trigonal Cs4BaP6O18 [P31c] was studied in r2SCAN, where its electron mass (in the ab plane) equals 0.52 m_e and its electron mass (along c) equals 0.51 m_e. Within r2SCAN, orthorhombic Ho2Ni2Al [Immm] is found to have a quadrupole coupling size (Al) of 7.21 MHz and a highest NQR line (Al) of 2.04 MHz. tetragonal La2Pd3PtSb4 [P-4m2] was studied in r2SCAN, where its states at the Fermi level per eV per atom of its element (La 5d) equals 0.44, its states at the Fermi level per eV per atom of its element (La 4f) equals 0.099, its states at the Fermi level per eV per atom of its element (Pd 4d) equals 0.20, its states at the Fermi level per eV per atom of its element (Pt 5d) equals 0.28, its states at the Fermi level per eV per atom of its element (Sb 5s) equals 0.030 and its states at the Fermi level per eV per atom of its element (Sb 5p) equals 0.30. In the lab, Cu3B7O13I (F-43c) shows a density of 4.608 g/cm³ (cubic boracite, X-ray density, X-ray diffraction). Cu3B7O13I boracite was studied in r2SCAN, where its energy above hull equals 14 meV/atom, its cohesive energy equals 5.94 eV/atom, its density equals 4.61 g/cm³ and its formation energy with spin-orbit coupling equals -2.051 eV/atom. Within r2SCAN+U, monoclinic CsCoPO4 [P21/c] is found to have a calculated least direct gap of 3.87 eV. Within r2SCAN+rVV10, monoclinic La4SiSbS2 [P2/m] is found to have a mean Bader basin volume (La) of 23.5 Å³, a mean Bader basin volume (Si) of 36.3 Å³, a mean Bader basin volume (Sb) of 40.7 Å³ and a mean Bader basin volume (S) of 30.6 Å³. Ca2MnPt3 [R-3m] was studied in r2SCAN, where its volume equals 18.7 Å³/atom. Within r2SCAN, tetragonal Pt6InSn [P4/mmm] is found to have an elastic constant (C11) of 303 GPa, an elastic constant (C12) of 182 GPa, an elastic constant (C13) of 180 GPa, an elastic constant (C33) of 303 GPa, an elastic constant (C44) of 82.6 GPa and an elastic constant (C66) of 83.3 GPa. Within r2SCAN, orthorhombic MgMn3Pd4 [Fmmm] is found to have a shear modulus of 61.3 GPa, a Young's modulus of 159 GPa, a Poisson ratio of 0.30, a density of 8.52 g/cm³, a hydrostatic bulk modulus of 131 GPa and a universal anisotropy index of 1.0. Within r2SCAN+U, perovskite ScVO3 is found to have an electron mass (along a) of 3.3 m_e, an electron mass (along c) of 5.5 m_e and an electron mass (along b) of 29 m_e. rhombohedral Sr3Sc(BO3)3 [R-3] was studied in r2SCAN, where its bulk modulus equals 88 GPa. monoclinic Li4BeO3 [Cc] was studied in r2SCAN, where its mean electron effective mass equals 0.66 m_e.